r²SCAN+rVV10 gives Y6BiP2Te3 in C2/m an yttrium 4d occupation number per atom of 2.1, a bismuth 6s occupation number per atom of 1.6, a mean energy of the filled bismuth 6s states measured from the Fermi level of -11.37 eV, a bismuth 6p occupation number per atom of 3.8, a mean energy of the filled bismuth 6p states measured from the Fermi level of -2.72 eV and a phosphorus 3p occupation number per atom of 4.0.
r²SCAN predicts that Ni2PtZn in I-4m2 has a reflectivity at 450 nm of 62 %, a reflectivity at 550 nm of 66 %, a reflectivity at 633 nm of 67 % and a reflectivity at 650 nm of 67 %.
r²SCAN+U gives LiSrLa3FeO8 in Amm2 a lanthanum 5d occupation number per atom of 1.2, a barycentre of the filled part of the La 5d band referenced to the valence band edge Ev of -2.32 eV, a lanthanum 4f occupation number per atom of 0.2, a barycentre of the filled part of the La 4f band referenced to the valence band edge Ev of -1.51 eV, an iron 3d occupation number per atom of 5.6 and a barycentre of the filled part of the Fe 3d band referenced to the valence band edge Ev of -5.40 eV.
r²SCAN+U+rVV10 predicts that Cl6CoInK in C2 has a theoretical direct gap Eg^dir of 3.47 eV.
r²SCAN gives Ba2O17P6 in P2_1 a mean atoms-in-molecules (AIM) basin volume for Ba of 24.5 Å³, a mean atoms-in-molecules (AIM) basin volume for P of 3.0 Å³ and a mean atoms-in-molecules (AIM) basin volume for O of 16.9 Å³.
r²SCAN+rVV10 predicts that MnSe3SnZr in Cmcm has a formation energy of -0.9 eV per atom.
r²SCAN gives Mo4NbTa5 in P4/mmm a color coordinate L* of 77, a CIE a* of 3, a CIE 1976 b* coordinate of 1 and a C* value in CIELAB color space of 3.
r²SCAN gives Al2MnV in F-43m an absorption cross section per unit volume of a small sphere in water from 400 to 700 nm of 13 μm²/μm³ and an absorption cross section per unit volume of a small sphere in water from 700 to 1350 nm of 2.7 μm²/μm³.
r²SCAN predicts that La4Mg7Sn6 in C2/m has a net spin moment of 0.0 Bohr magnetons per atom.
r²SCAN+rVV10 predicts that Ca2PtSb in P2_1/m has a worst-axis resistivity scaling figure of merit ρ0 × λ of 74.8 ×10⁻¹⁶ Ω m².
r²SCAN gives CdGa4In5 in P4/mmm a cell volume per atom of 23 Å³ per atom.
r²SCAN+U+rVV10 gives Br8CoK3Na3 in R-3m a valence-band hole effective mass within the ab plane of 3.9 m0 and a hole effective mass along the c axis of 11 m0.